First-principles data

## orthorhombic O3Sr in Aea2, orthorhombic, element: O
r²SCAN results
field gradient Vzz at O: -32.21 10²¹ V/m²
asymmetry η of the gradient at O: 0.50
quadrupole coupling of ¹⁷O: 19.94 MHz
frequency of ¹⁷O's highest NQR line: 5.94 MHz